Simulation summary

Fe<sub>2</sub>ZnAl (1 0 0) surface in I-4m2, 3.6 Å thick layer
functional: hybrid DFT (HSE06)
density of states within about 0.2 eV of the Fermi level: 0.360 states/eV per atom
largest spin moment on one atom: 3.051 μB

ScPd<sub>2</sub>In<sub>2</sub> (10-10) surface in P-3m1, 11.8 Å thick layer
functional: DFT-PBEsol
density of states within about 0.2 eV of the Fermi level: 0.555 states/eV per atom

TiNi<sub>4</sub> (1 1 0) surface in I4/m, 7.9 Å thick layer
functional: DFT-PBEsol
density of states within about 0.2 eV of the Fermi level: 1.046 states/eV per atom

Ta<sub>4</sub>W<sub>5</sub> (1 0 1) surface in I4/mmm, 6.1 Å thick layer
functional: hybrid DFT (HSE06)
density of states within about 0.2 eV of the Fermi level: 0.567 states/eV per atom

Mo<sub>4</sub>BSi (1 0 1) surface in P4/mcc, 9.2 Å thick layer
functional: mTASK
density of states within about 0.2 eV of the Fermi level: 0.443 states/eV per atom

HfTa<sub>2</sub>Se<sub>6</sub> in C2/m, sheet, thickness of 2 layers
functional: DFT (r2SCAN)
density of states within about 0.2 eV of the Fermi level: 0.490 states/eV per atom

triclinic IrTe2 in P-1, (100) surface, 9.1 Å film
functional: DFT-PBEsol
density of states within about 0.2 eV of the Fermi level: 0.395 states/eV per atom

Sc<sub>3</sub>PtGa<sub>2</sub>Al<sub>3</sub> (10-10) surface in P-62m, 11.5 Å thick layer
functional: DFT-PBEsol
density of states within about 0.2 eV of the Fermi level: 0.651 states/eV per atom

Au5Zn2Ga2 in C2/m
functional: HSEsol
density of states within about 0.2 eV of the Fermi level: 0.232 states/eV per atom

CoPtNi<sub>2</sub>Al<sub>2</sub> in P4mm
functional: hybrid DFT (HSE06)
density of states within about 0.2 eV of the Fermi level: 0.314 states/eV per atom
spin polarisation near the Fermi level: -8.96 %
largest spin moment on one atom: 1.913 μB

AgCuAu2Sn2 in Immm, (001) surface, 20.3 Å film
functional: rev-vdW-DF2
remark: doubtful
density of states within about 0.2 eV of the Fermi level: 0.371 states/eV per atom

Y<sub>3</sub>PSe<sub>2</sub>, (10-10) film, thickness ≈ 14 Å, indexed as {211} in the underlying cubic cell, Sc substituted for the outermost Y
functional: hybrid DFT (HSE06)
density of states within about 0.2 eV of the Fermi level: 0.322 states/eV per atom

ZnSn<sub>2</sub>Bi (11-20) surface in R3m, 4.4 Å thick layer
functional: DFT (r2SCAN)
remark: doubtful
density of states within about 0.2 eV of the Fermi level: 0.172 states/eV per atom

TaNbPd (1 0 0) surface in P4/nmm, 6.5 Å thick layer
functional: DFT (r2SCAN)
density of states within about 0.2 eV of the Fermi level: 1.104 states/eV per atom

Pd2Ni2Zn3 in R-3m
functional: mBEEF
density of states within about 0.2 eV of the Fermi level: 0.490 states/eV per atom

LaPdGaAl (11-20) surface in R3m, 8.5 Å thick layer
functional: r2SCAN+SOC
density of states within about 0.2 eV of the Fermi level: 0.727 states/eV per atom